Computed values

Calculations on monoclinic ZrO2:Se (P21/c, Se on 3.12% of anion sites) (Zr32O62Se2 cell at its equilibrium lattice parameters) with r²SCAN+rVV10 (remark: not checked against measurements) yield a shortest edge of the pseudocubic cell of 5.157 Å, a middle edge of the pseudocubic cell of 5.251 Å and a longest edge of the pseudocubic cell of 5.300 Å. Calculations on the reaction RuCp2* → Ru(Cp)* + (Cp)* on Al-terminated RuAl(100) precovered with 3.1 CH3CH(CH2)CH3 per nm² (supercell area of 1.61 nm²) with r²SCAN+rVV10//rev-vdW-DF2 (remark: the same calculation in rev-vdW-DF2 missed its lab check on clean surfaces' barriers; DFT didn't follow the whole path; the clean surface's value is doubtful) yield an energy of the transition state less that on the clean surface, both relative to the gas of 0.73 eV.